Calculated properties

| Compound | System | Method | Remark | Result |
|---|---|---|---|---|
| hydroxylated α-Al2O3(0001) slab bearing 15.3 bridging OH per square nanometer of surface | band of the O-H stretch of OH bonded to two Al (the lower in wavenumber of 2 such; 4 modes per cell) at the reacting site before the step O-H* + MoOCl4 → O-MoOCl3* + HCl, 1.4 nm² per periodic cell | PBEsol | not checked against measurements; rough, from few k-points | sum of the two in-plane components of the infrared intensity per cell 110 km/mol |
| β-Si3N4(0001) (NH2: 6.0 nm⁻², NH: 6.0 nm⁻²) | band of the rock of CH3 bonded to Si (mixed with the antisymmetric Si-C stretch of CH3 bonded to Si; the 2nd highest in wavenumber of 3 such; 2 modes per cell) at the reacting site after the step N-H* + SiMe2(NMe2)2 → N-SiMe2(NMe2)* + HNMe2, 1.5 nm² per periodic cell | PBEsol | not checked against measurements; the product may have lower forms; rough, from few k-points | sum of the two in-plane components of the infrared intensity per cell 160 km/mol |
| pristine Si(001)(2×1) | band of the Ge-H stretch of GeH bonded to three Si (one mode per cell) at the reacting site after the step SiH4(g) → SiH3* + H* (at neighbouring atoms of two dimers in one row (bare Ge and bare Ge)), 2.4 nm² per periodic cell | r2SCAN+rVV10 | not checked against measurements; this method's intensities are noisy on Si and Ge, and weak ones by twofold or more; the product may have lower forms | infrared intensity per cell for polarization perpendicular to the surface 19 km/mol |
| amorphous SiO2 with 4.1 OH per nm² | band of the antisymmetric C-H stretch of CH3 bonded to N (mixed with the antisymmetric C-H stretch of CH3 bonded to Si; the lower in wavenumber of 2 such; one mode per cell) at the reacting site before the step O-H* + O-SiMe2(NMe2)* → (O)2SiMe2* + HNMe2 (earlier: SiMe2(NMe2)2 binds at O-H and loses NMe2 as HNMe2), 1.5 nm² cell | rev-vdW-DF2 | not checked against measurements; one small patch, and a learned potential made the glass | infrared intensity per cell for polarization perpendicular to the surface 1.3 km/mol |
| NH2/H-terminated AlN(10-10) (one NH2 on each surface Al, one H on each surface N) | band of the antisymmetric N-H stretch of NH2 bonded to Al (one mode per cell) at the reacting site after the step N-H* + Hf(NEtMe)4 → N-Hf(NEtMe)3* + HNEtMe, 0.9 nm² per periodic cell | r2SCAN+rVV10 | not checked against measurements; noisy force constants; the product may have lower forms | infrared intensity per cell for polarization perpendicular to the surface 0.6 km/mol |
| hydroxylated (-111) face of monoclinic-phase HfO2 with singly coordinated OH at 2.3 nm⁻² and bridging OH at 2.3 nm⁻² | band of the Hf-O stretch of O bonded to C and Hf (mixed with the antisymmetric Hf-O stretch of O bonded to C and two Hf; one mode per cell) at the reacting site after the step O-H* + Hf(OMe)4 → O-Hf(OMe)3* + MeOH, 1.3 nm² per periodic cell | r2SCAN+rVV10 | not checked against measurements; the product may have lower forms | infrared intensity per cell for polarization perpendicular to the surface 8.1 km/mol |
| Ge(100)-(2×1) surface made up of H–Ge–Ge–OH dimers with all OH groups on one side of the row | band of the rock of CH3 bonded to Si (the highest in wavenumber of 3 such; 3 modes per cell) at the reacting site after the step O-H* + SiMe3(NMe2) → O-SiMe3* + HNMe2, 1.3 nm² per periodic cell | r2SCAN+rVV10 | not checked against measurements; this method's intensities are noisy on Si and Ge, and weak ones by twofold or more; the product may have lower forms | infrared intensity per cell for polarization perpendicular to the surface 18 km/mol |
| OH/4H-SiC(0001) (1 ML, Si on-top sites) | band of the antisymmetric deformation of CH3 bonded to Si (6 modes per cell) at the reacting site after the step O-H* + SiMe3(NMe2) → O-SiMe3* + HNMe2, 1.0 nm² per periodic cell | PBEsol | not checked against measurements; an idealized termination; the product may have lower forms | infrared intensity per cell for polarization perpendicular to the surface 7.9 km/mol |